Simulation summary

tetragonal strontium titanate (I4/mcm, no. 140), Al<sub>Ti</sub> center, charge +1, spin 1, about C1 symmetry, nucleus: Al with 6 O at 1.87 to 1.94 Å, part of the defect, 1.94 Å from the atom with the most spin by HSE06 (remark: some of the distortion may be the host's own) → ²⁷Al C<sub>Q</sub> -2.93 MHz, nuclear quadrupole coupling asymmetry η 0.09, net spin within the atom's Voronoi cell -0.018 electrons, PAW-sphere s spin population of the atom -0.004 electrons, PAW-sphere p spin population of the atom -0.008 electrons, integrated d spin density inside the atomic PAW sphere -0.006 electrons
zinc blende GaN with Zn on 6.25% of the cation sites and compensating vacancies on 2.08% of the N sites, stress-free, one quasi-random Ga45Zn3N47 cell by r2SCAN+rVV10 → mean net Bader charge of Ga 1.65 e, mean net Bader charge of Zn 1.04 e, mean net Bader charge of N -1.64 e
reaction TaCl<sub>2</sub>(NH<sub>2</sub>)(g) → TaCl<sub>2</sub>(g) + NH<sub>2</sub>(g) by ωB97M-V//ωB97X-D3(BJ) (remark: not checked against measurements; a ground state's spin is unsure; spin-contaminated) → BDE at 0 K 4.57 eV
amorphous Si<sub>3</sub>N<sub>4</sub> with 4.3 NH<sub>2</sub> and 4.3 NH per 100 Å² of surface, reaction [C2F3O2]* + Mo(CO)6 → [C2F3O2]Mo(CO)5* + CO at a full inhibitor layer of CF3COOH (bound by CF3COOH + NH2* → C2O2F3* + NH3; 3.4 per nm²), 1.16 nm² of surface per supercell by ωB97M-V//r2SCAN+rVV10 (remark: not checked against measurements; its edge-sharing tetrahedra may be unusually reactive; one patch of a glass that a learned potential made; the slab has a lower form) → E<sub>TS</sub> relative to the separated reactants 0.76 eV, activation barrier from the adsorbed state 1.46 eV, ΔE, separated reactants → adsorbed products 0.47 eV, reaction energy to the fully separated products, referenced to the separated reactants 0.48 eV
CH<sub>3</sub>CC* → CH<sub>2</sub>CC* + H* on the Al-terminated Al<sub>3</sub>Ti(110) surface by harmonic transition-state theory on rev-vdW-DF2 (remark: this method missed its lab check on barriers) → base-10 logarithm of the forward reaction rate constant in s⁻¹ at 200 °C 0.6, base-10 logarithm of the forward reaction rate constant in s⁻¹ at 300 °C 2.7, base-10 logarithm of the forward reaction rate constant in s⁻¹ at 400 °C 4.2, log10(k<sub>rev</sub>/s⁻¹) at 300 °C, per site at unit coverages 4.7
bare tungsten(110), reaction Mo(cht)(CO)3 → Mo(cht)(CO)3* (between the inhibitors; Mo(cht)(CO)3 = tricarbonyl(cycloheptatriene)molybdenum) at a full inhibitor layer of bis(dimethylamino)dimethylsilane (bound by SiMe2(NMe2)2 → SiC4H12N* + C2H6N*; 1.3 per nm²), A = 1.48 nm², P = 10 Pa by transition-state theory on optB88-vdW//r2SCAN+rVV10 (remark: not checked against measurements; from a constrained structure, not a true saddle; the inhibitors move aside, over an unknown barrier; the top may be a constrained point on the way into the layer; with estimated vibrations) → log10 of the first-order rate constant for reaction of the adsorbed species, in s⁻¹, at 250 °C -9.0
non-crystalline In–Ga–Zn oxide with [In]:[Ga]:[Zn] = 2:1:3, In atom (bonded to 5 O at 2.05 to 2.22 Å), quenched structure 2, no defects by r2SCAN with semicore states (remark: such values missed their lab check, which had only other elements; a learned potential made the glass) → QCC C_Q for In-115 -334 MHz
polar orthorhombic HfO<sub>2</sub> (space group 29) with cation-site Sc at 6.25% and compensating O vacancies on 1.56% of the O sublattice, (111) film, biaxial strain ε = -1%, one quasi-random cation arrangement in a Hf<sub>30</sub>Sc<sub>2</sub>O<sub>63</sub> cell by r2SCAN+rVV10 (remark: not checked against measurements) → direction-averaged clamped-strain static permittivity 20.1, ε<sub>zz</sub>^S (static, z along the film normal) 20.6, average high-frequency dielectric constant ε<sub>∞</sub> 4.70, static dielectric constant along the long a axis at fixed strain 18.0, ε<sub>22</sub>(0), electronic plus ionic, at fixed strain 21.3, static relative permittivity ε<sub>r</sub> along the polar c-axis at constant strain 21.1
Ru deposited on Ru(0001) by thermal ALD with sequential pulses of Ru(C<sub>6</sub>H<sub>6</sub>)(tmm) and H<sub>2</sub>O, doses: 10 Pa for 2 s then 100 Pa for 10 s, with 5 s purges, tmm: trimethylenemethane by a mean-field microkinetic model on rev-vdW-DF2 (worse than guessing on published processes) (remark: this model missed its lab check; the model has no sink for the precursor's carbon, so any that stays limits growth; no growth of Ru, with solid C favoured; that may be false, as this functional puts deposition too far uphill) → net Ru growth per cycle at 100 °C 0.00 atoms/nm², net Ru growth per cycle at 200 °C 0.00 atoms/nm²
vacancy-compensated Si-doped AlN in the layered hexagonal phase, kept flat, with 6.25% Si and 2.08% vacancies per cation site, no applied stress, one SQS realization with cell contents Al<sub>44</sub>Si<sub>3</sub>N<sub>48</sub> by r2SCAN+rVV10 → cell volume normalized per cation site 19.21 Å^3, c/a ratio 1.263
hexagonal gallium nitride, Al<sub>i</sub> center, q = +3 by GGA-PBEsol → d_Al–N (3 nearest N) 1.89 Å, stretching force constant between aluminum and each of its 3 nearest nitrogen atoms 8.5 eV/Å², d_Al–Ga (3 nearest Ga) 2.42 Å, stretching force constant between aluminum and each of its 3 nearest gallium atoms 8.4 eV/Å², interatomic distance r between Al and its 4th–6th closest N atoms 2.49 Å, k<sub>stretch</sub>(Al–N) for the 4th–6th nearest N -2.2 eV/Å²
gas-phase dissociative electron attachment e⁻ + InH3(NCMe) → InH2(NCMe) + H⁻, NCMe: acetonitrile by B2GP-PLYP-D3(BJ)//ωB97X-D3(BJ) (remark: not checked against measurements) → thermochemical reaction threshold ΔE(0 K) 2.56 eV
gaseous WCl5(OMe2)⁻, triplet, anion of: pentachloro(dimethyl ether)tungsten by ωB97X-D3(BJ) → stockholder (Hirshfeld) charge on W 0.35 e, lowest Hirshfeld partial charge on any Cl atom -0.34 e, most positive Cl net atomic charge by Hirshfeld partitioning -0.22 e, Hirshfeld charge on the dimethyl ether ligand 0.09 e, Hirshfeld spin on W 1.57, lowest Hirshfeld spin population among the chlorine atoms 0.06
4H-silicon carbide, F<sub>C</sub> center, quasi-cubic C site, spin moment 1 μB in charge state +2 and 0 μB in charge state +1 by HISS (remark: one charge is never the lowest (negative U)) → ΔQ (+2/+1) 2.89 amu^½ Å, largest atomic displacement between the +2 and +1 charge states 0.32 Å
Cl dopant at the O site of amorphous In-Zn-O with cation ratio In:Zn = 2:1, O position with first-shell Zn at 2.07, 2.10 Å and In at 2.17, 2.32 Å in the undefected host, E<sub>F</sub> at the CB minimum, (1/2)Cl<sub>2</sub> and (1/2)O<sub>2</sub> as energy references by HSE06 (relaxed in HSE06) (remark: a learned potential made the glass; not checked against measurements; one site in one model; includes a lasting rearrangement of the glass) → formation energy in charge state -1 3.66 eV
aqueous conversion of [CuF2(H2O)4] (octahedral, doublet) to [CuF2(H2O)2] (square planar, doublet), stoichiometry completed with H₂O(l) by r2SCAN-D4/SMD//B3LYP-D4 with no outer waters (remark: not checked against measurements) → standard Gibbs free energy change at 25 °C -1.4 kJ/mol
tantalum (Ta) (Im-3m, no. 229), Al<sub>Ta</sub> center by r²SCAN → Bader charge on Al -0.09 e, magnetic moment on the Al atom 0.0 μB, V<sub>rel</sub> -1.9 Å^3, minimum Al-Ta distance 2.89 Å
initially bare cubic TaN(100), after adsorbing 20.8 Cl per nm², removal of one surface atom as TaCl(g), 0.77 nm² cell by r2SCAN+rVV10 (remark: not checked against measurements; a rebuilt layer, which a real surface needn't reach; an upper bound; r2SCAN+rVV10's magnetism here may be an artefact; the slab may be too thin; the starting surface has a lower form) → removal energy of the most easily removed site found, with surface species providing any ligands 6.91 eV
ZrO<sub>2</sub> in the polar orthorhombic Pca2_1 structure with La replacing 6.25% of the cations and O vacancies on 1.56% (compensating) and 1.56% (uncompensated) of the O sites, no applied stress, one SQS realization with cell contents Zr<sub>30</sub>La<sub>2</sub>O<sub>62</sub> by r2SCAN+rVV10 → CN_eff(La) 6.2, mean bond length at La sites 2.418 Å, CN_eff(Zr) 6.6, mean bond length at Zr sites 2.145 Å, CN_eff(O) 3.3, mean bond length at O sites 2.149 Å
dissociative electron attachment to gas-phase Co(CO)<sub>3</sub>(NO) producing Co(CO)<sub>3</sub>⁻ and NO by ωB97M-V//ωB97X-D3(BJ) (remark: not checked against measurements; the double hybrid and the other functionals disagree; spin-contaminated) → thermochemical reaction threshold ΔE(0 K) 0.30 eV
one-OH-one-H-per-dimer Si(100)-(2×1) with all OH on the same side of the row, etch step (*Si)2(*SiH)Si(OH) + HBr(g) → (*Si)2SiBr(OH) + *SiH2 (HBr breaking the Si-Si dimer bond), periodic surface cell, 1.18 nm² in area by HSE06-D3(BJ)//r2SCAN+rVV10 (remark: r2SCAN+rVV10 missed its lab check on barriers) → activation energy from the adsorbed state 1.10 eV, transition state energy with respect to the separated reactants 0.59 eV, reverse activation barrier, E<sub>a</sub>,rev 1.63 eV
tetragonal ZrO<sub>2</sub> in P42/nmc with Ta at 12.5% of the cation sites and cation vacancies at 3.12% of the cation sites for charge neutrality, no applied stress, one SQS realization with cell contents Zr<sub>27</sub>Ta<sub>4</sub>O<sub>64</sub> by r2SCAN+rVV10 (remark: not checked against measurements; the tetragonal cell is distorted, and is tetragonal only on average) → VRH bulk modulus 190 GPa, Hill-averaged shear modulus 59 GPa
a-GaZnO (Ga:Zn = 1:2), O atom (bonded to 2 Ga and 2 Zn; 3.55 Å from the defect) at an O vacancy (charge 0; the missing O was bonded to 1 Ga and 3 Zn; nearest metals Zn at 1.5 Å, Ga at 1.7 Å, Zn at 2.0 Å, Zn at 3.1 Å and Zn at 3.2 Å) by r²SCAN (remark: such values missed their lab check; a learned potential made the glass) → NQCC C_Q for ¹⁷O 2.43 MHz, asymmetry parameter of the nuclear quadrupole interaction 0.78
Mo(321) slab with a SiH<sub>3</sub> adsorbate layer, slab area 1.11 × 10⁻¹⁴ cm² per cell by RPBE//rev-vdW-DF2 → adsorbate formation energy averaged over the layer, 0.9 nm⁻², with chemical potentials set by SiH<sub>4</sub>(g) and H<sub>2</sub>(g) -1.89 eV, adsorbate formation energy averaged over the layer, 2.7 nm⁻², with chemical potentials set by SiH<sub>4</sub>(g) and H<sub>2</sub>(g) -1.90 eV, adsorbate formation energy averaged over the layer, 7.2 nm⁻², with chemical potentials set by SiH<sub>4</sub>(g) and H<sub>2</sub>(g) -1.33 eV, adsorbate formation energy averaged over the layer, 8.1 nm⁻², with chemical potentials set by SiH<sub>4</sub>(g) and H<sub>2</sub>(g) -1.13 eV, adsorbate formation energy averaged over the layer, 10.8 nm⁻², with chemical potentials set by SiH<sub>4</sub>(g) and H<sub>2</sub>(g) -0.46 eV